First-principles data

We ran GW (G₀W₀@r2SCAN) on TiSi2C3 (P3m1) and found that its theoretical smallest direct gap is 2.060 eV. When Y2O2Te (I4/mmm) (+1.6% uniaxial strain along [100]) is calculated with SCAN0, the theoretical smallest direct gap is 3.896 eV. We ran rVV10 on MgPb3SnS5 (R3m) (-1.2% uniaxial strain along [0001]) and found that its theoretical smallest direct gap is 0.298 eV. We ran DD-PBE0 on NaCuSe (No. 63) (at 2 GPa) and found that its theoretical smallest direct gap is 3.167 eV. When Mg2ZnCdTe4 (No. 6) (-2.4% biaxial strain in the (001) plane) is calculated with SCAN, the theoretical smallest direct gap is 1.893 eV. When SrCdBiF (P4/nmm) (+2% uniaxial strain along [110], other dimensions held) is calculated with r2SCAN+D3(BJ)-ATM, the theoretical smallest direct gap is 0.846 eV. We ran DFT-LDA on NaBiTe2 (No. 160) and found that its theoretical smallest direct gap is 1.287 eV. We ran rMGGAC on Rb2PdS2 (No. 71) (on the lattice of K2PdS2) and found that its theoretical smallest direct gap is 2.124 eV. When SrCu2O4 (No. 53) is calculated with r2SCAN+D4, the theoretical smallest direct gap is 1.006 eV. We ran HSE06 hybrid DFT on LiZn2InO4 (No. 121) and found that its theoretical smallest direct gap is 2.670 eV. In the lab, unstrained AlP (F-43m) shows a smallest direct gap of 3.6 eV (298 K, at zone centre). When zinc-blende AlP (F-43m) (+3% shear strain between [110] and [001]) is calculated with DFT-LDA, the theoretical smallest direct gap is 2.815 eV. When CaPS2Br (C2/m) is calculated with PBEsol+D3(BJ), the theoretical smallest direct gap is 0.421 eV. When SnGe2S6 (C2/c) is calculated with GW (G₀W₀@r2SCAN), the theoretical smallest direct gap is 3.340 eV. We ran HSE12 on TiMnRhSn (No. 216) and found that its theoretical smallest direct gap is 1.822 eV and its hole mass (harmonic mean over directions) is 0.404 m_e. We ran HSE06 hybrid DFT on HfSnPt2Se8 (No. 10) and found that its theoretical smallest direct gap is 1.373 eV. We ran DD-RSH-CAM+SOC on InAl4P4As (R3m) and found that its theoretical smallest direct gap is 2.825 eV.